Computed values

rhombohedral GaGeSe in R-3m
functional: r²SCAN+D4
rigidity modulus: 23 GPa
Young modulus: 57 GPa